Calculated properties

crystal	system	functional	remark	ΔG⦵ at 25 °C [kJ/mol]
the aqueous conversion of [Zr(C2H3O2)(OH)(H2O)6]²⁺ (dodecahedral, singlet, ligand bound by 1 carboxyl O) to [Zr(C2H3O2)(OH)(H2O)4]²⁺ (pentagonal bipyramidal, singlet, ligand bound by 2 carboxyl O)	balanced by liquid water; ligand, in any protonation state: acetate	PBE0-D3(BJ)/SMD//B3LYP-D4 with no outer waters	not checked against measurements	-24.4
aqueous conversion of [Au(C2O4)(OH)(H2O)] (square planar, singlet, ligand bound by 2 carboxyl O) to [Au(C2HO4)(OH)2(H2O)] (square planar, singlet, ligand bound by 1 carboxyl O, protonated at carboxyl O)	balanced by liquid water; ligand, in any protonation state: oxalate	r2SCAN-D4/SMD//B3LYP-D4 with no outer waters	not checked against measurements	22.0
aqueous conversion of [HfBr(OH)3(H2O)2] (distorted octahedral, singlet) to [HfBr(OH)3(H2O)3] (pentagonal bipyramidal, singlet)	water gained or lost referenced to the liquid	ωB97M-V/SMD//B3LYP-D4 with no outer waters	not checked against measurements	27.2
the aqueous conversion of [Zn(C3H4N2)(H2O)5]²⁺ (octahedral, singlet, ligand bound by 1 ring N, protonated at ring N) to [Zn(C3H4N2)(H2O)4]²⁺ (trigonal bipyramidal, singlet, ligand bound by 1 ring N, protonated at ring N)	balanced by liquid water; ligand, in any protonation state: pyrazole	r2SCAN-D4/SMD//B3LYP-D4 with no outer waters	not checked against measurements	13.2
aqueous conversion of [CuF3(H2O)3]⁻ (octahedral, doublet) to [CuF3(H2O)2]⁻ (square pyramidal, doublet)	water gained or lost referenced to the liquid	ωB97M-V/SMD//B3LYP-D4 with 12 explicit outer waters and a learned potential's vibrations	not checked against measurements; unsure by about 10 kJ/mol	1.0
aqueous conversion of [Ti(H3SiO4)(OH)5]²⁻ (octahedral, singlet, ligand bound by 1 O, protonated at O ×3) to [TiO(H2SiO4)(OH)2]²⁻ (tetrahedral, singlet, ligand bound by 1 O, protonated at O ×2)	balanced by liquid water; ligand, in any protonation state: silicate	LC-ωPBE-D3(BJ)/SMD//B3LYP-D4 with no outer waters	not checked against measurements	-22.1
aqueous conversion of [MoCl(OH)4(H2O)]⁻ (distorted octahedral, triplet) to [MoOCl(OH)2(H2O)]⁻ (trigonal bipyramidal, singlet)	water gained or lost referenced to the liquid	PBE0-D3(BJ)/SMD//B3LYP-D4 with no outer waters	not checked against measurements	24.9
aqueous conversion of [SnCl2(H2O)2] (seesaw, singlet) to [SnCl2(H2O)] (trigonal pyramidal, singlet)	water gained or lost referenced to the liquid	ωB97M-V/SMD//B3LYP-D4 with no outer waters	not checked against measurements	-2.6